DFT results

1. ZnInGaO4 (indium gallium zinc oxide) (R3m), substitutional Sb on the In site, single-mode RTA at T = 300 K, ordered approximant, net defect charge +2 e, 1×10²⁶ defects/m³, e-ph scattering omitted: r²SCAN + T-matrix and Boltzmann transport (remark: this method missed its lab check on dopants that give free carriers; the defect's scattering is probably a little low; the real, disordered material conducts heat much less well) phonon mean free path ℓ at which the normalised accumulated κ is 50% 190 nm